Simulation summary

[PBE0-D3(BJ)//ωB97X-D3(BJ)] I atom loss from gaseous PO2I to form PO2 (remark: not checked against measurements): BDE(0 K) = 2.24 eV
[PBE0-D3(BJ)//ωB97X-D3(BJ)] gas-phase dissociation Hf(tBu)Cl3 → HfCl3 + tBu (remark: not checked against measurements): BDE(0 K) = 2.85 eV
[r²SCAN-D4//ωB97X-D3(BJ)] F atom loss from gaseous CrO2F2 to form CrO2F (remark: not checked against measurements; the double hybrid and the other functionals disagree): BDE(0 K) = 4.77 eV
[CCSD(T)//ωB97X-D3(BJ)] Br atom loss from gaseous OsBr4 to form OsBr3 (remark: not checked against measurements; a ground state's spin is unsure): BDE(0 K) = 2.49 eV
[PBE0-D3(BJ)//ωB97X-D3(BJ)] gas-phase dissociation Nb(NtBu)Cl3 → NbCl3 + NtBu (remark: not checked against measurements): BDE(0 K) = 5.49 eV
[r²SCAN-D4//ωB97X-D3(BJ)] the gas-phase dissociation ZrMe4 → ZrMe3 + CH3 (remark: not checked against measurements): BDE(0 K) = 2.99 eV
[ωB97M-V//ωB97X-D3(BJ)] gas-phase dissociation Ir(EtCp)(CO)2 → Ir(CO)2 + EtCp (remark: not checked against measurements): BDE(0 K) = 4.04 eV
[ωB97M-V//ωB97X-D3(BJ)] gas-phase dissociation SnCl2(OtBu) → SnCl2 + OtBu (remark: not checked against measurements): BDE(0 K) = 1.41 eV
[CCSD(T)//ωB97X-D3(BJ)] gas-phase dissociation SiMe3Et → SiMe2Et + CH3 (remark: not checked against measurements): BDE(0 K) = 3.93 eV
[ωB97M-V//ωB97X-D3(BJ)] the gas-phase dissociation RhCl2(OH) → RhCl2 + OH (remark: not checked against measurements; a ground state's spin is unsure): BDE(0 K) = 2.09 eV
[PBE0-D3(BJ)//ωB97X-D3(BJ)] gas-phase dissociation AlH(tBu) → Al(tBu) + H (remark: not checked against measurements): BDE(0 K) = 2.03 eV
[PBE0-D3(BJ)//ωB97X-D3(BJ)] reaction TiCl(NH3)(g) → TiCl(g) + NH3(g) (remark: not checked against measurements; a ground state's spin is unsure): BDE(0 K) = 1.11 eV
[B2GP-PLYP-D3(BJ)//ωB97X-D3(BJ)] O atom loss from gaseous VO(NH2) to form V(NH2) (remark: not checked against measurements): BDE(0 K) = 6.49 eV
[ωB97M-V//ωB97X-D3(BJ)] reaction BH(g) → B(g) + H(g) (remark: not checked against measurements): BDE(0 K) = 3.54 eV
[ωB97M-V//ωB97X-D3(BJ)] gas-phase dissociation Ru(CO)3(PMe3) → Ru(CO)2(PMe3) + CO (remark: not checked against measurements): BDE(0 K) = 1.75 eV
[ωB97M-V//ωB97X-D3(BJ)] H atom loss from gaseous CH2FCHF2 to form CH2FCF2, parent molecule: 1,1,2-trifluoroethane (remark: not checked against measurements): BDE(0 K) = 4.28 eV
[r²SCAN-D4//ωB97X-D3(BJ)] gas-phase dissociation GaHMeCl → GaMeCl + H (remark: not checked against measurements): BDE(0 K) = 3.20 eV
[PBE0-D3(BJ)//ωB97X-D3(BJ)] the gas-phase dissociation AlHEt → AlH + C2H5 (remark: not checked against measurements): BDE(0 K) = 1.80 eV
[CCSD(T)//ωB97X-D3(BJ)] reaction IrF2(NH2)(g) → IrF2(g) + NH2(g) (remark: not checked against measurements): BDE(0 K) = 2.70 eV
[PBE0-D3(BJ)//ωB97X-D3(BJ)] gas-phase dissociation AsH(NHMe)2 → As(NHMe)2 + H (remark: not checked against measurements): BDE(0 K) = 2.82 eV
[ωB97M-V//ωB97X-D3(BJ)] O atom loss from gaseous ReO3 to form ReO2 (remark: not checked against measurements): BDE(0 K) = 6.37 eV
[B2GP-PLYP-D3(BJ)//ωB97X-D3(BJ)] gas-phase dissociation Ru(chd) → Ru + chd, chd: 1,3-cyclohexadiene (remark: not checked against measurements; an atom's spin-orbit lowering may be too small): BDE(0 K) = 2.62 eV
[B2GP-PLYP-D3(BJ)//ωB97X-D3(BJ)] gas-phase dissociation SiBr(OMe)3 → Si(OMe)3 + Br (remark: not checked against measurements): BDE(0 K) = 4.38 eV
[r²SCAN-D4//ωB97X-D3(BJ)] gas-phase dissociation GeMe3(NH2) → GeMe2(NH2) + CH3 (remark: not checked against measurements): BDE(0 K) = 3.02 eV